Simulation summary

| crystal | space group | case | functional | remark | result | experimental value |
|---|---|---|---|---|---|---|
| rhombohedral Sn<sub>4</sub>NiCo | R-3m, no. 166 | - | HSE12s | - | c<sub>33</sub> 121.8 GPa; c<sub>44</sub> 47.15 GPa; Poisson's ratio (Voigt–Reuss–Hill average) 0.336; longitudinal acoustic velocity (polycrystalline average) 4.213 km/s; transverse elastic wave velocity in the polycrystal 2.094 km/s; θ<sub>D</sub> from elastic constants 261.0 K | - |
| monoclinic Ga<sub>2</sub>Li<sub>2</sub>SeS<sub>3</sub> | C2, no. 5 | - | rev-vdW-DF2 | - | CBM effective mass 0.30 mₑ | - |
| monoclinic SnSr<sub>2</sub>I<sub>6</sub> | C2/m, no. 12 | +3% (001) biaxial strain | LDA | - | computed bandgap energy 2.17 eV | - |
| In2C3 | C2/m | - | r²SCAN+SOC | doubtful: it includes the strain energy of another functional's geometry | ΔH<sub>f</sub> 0.72 eV atom⁻¹ | - |
| LiMgAuSe2 | Pccm | - | r²SCAN+D3(BJ)+SOC | - | cell volume per atom 21.8 A^3/atom | - |
| monoclinic ScSbF<sub>6</sub> | C2/m, no. 12 | - | PBEsol | - | cell volume per atom 18.4 A^3/atom | - |
| cadmium silicon phosphide chalcopyrite | - | at 1 gigapascals | PBEsol | - | computed direct band gap 1.215 eV | CdSiP2 (chalcopyrite, I-42d) at ambient pressure: smallest direct gap 2.71 eV (90 K, thermoreflectance) |
| orthorhombic CuF<sub>2</sub> (cupric fluoride) | Cmce, no. 64 | - | r²SCAN+D3(BJ) | - | lattice parameter along the a axis 5.150 Å; lattice parameter c 4.680 Å; volumetric mass density 5.027 g/cm3; average nearest-neighbor distance 1.898 Å; average distance between Cu and its 4 nearest neighbours 1.898 Å | CuF2 (P21/c): density 4.85 g/cm³ |
| rhombohedral AgLi<sub>3</sub>KNBr<sub>2</sub> | R3m, no. 160 | - | HSE06 | doubtful: it includes the strain energy of another functional's geometry | ΔH<sub>f</sub> -0.83 eV atom⁻¹ | - |
| Cd2HfO4 | C2/m | +0.75% biaxial strain in the (001) plane | PET-MAD-S 1.6 (machine-learned potential) | - | energy relative to the unstrained structure 0.657 meV per atom; average of the two in-plane principal stresses (tension taken as positive) 1.043 GPa | - |
| monoclinic Fe<sub>3</sub>LiNa<sub>2</sub>O<sub>6</sub> | C2/m, no. 12 | - | HSE06 | - | computed bandgap energy 2.72 eV | - |
| monoclinic NiTe<sub>5</sub> | P2/m, no. 10 | - | PBEsol | - | density of states N(E) averaged over approximately E<sub>F</sub> ± 0.4 eV 0.475 states/eV per atom; maximum zone-centre vibrational frequency of the computational cell 224.6 cm-1 | - |
| rhombohedral PbZrO<sub>3</sub> (PZO) | R-3, no. 148 | - | PBEsol | - | volumetric mass density 7.043 g/cm3; average nearest-neighbor distance 2.126 Å; lattice parameter along the a axis 5.561 Å; lattice parameter c 18.30 Å; average distance between Zr and its 6 nearest neighbours 2.098 Å | PbZrO3 (Pbam): density 8.3 g/cm³ |
| full-Heusler Ru<sub>2</sub>VSi | - | at 5 gigapascals | LDA | not the ground state; without LO-TO splitting | highest-frequency Γ mode without LO–TO splitting 321 cm-1 | - |
| Ti2CSi | Pmc21 | - | HSE06 | - | computed bandgap energy 0.00 eV | - |
| Sr4BaS5 | I4/mmm | - | rSCAN | - | orientationally averaged effective hole mass (harmonic average) 0.574 mₑ | - |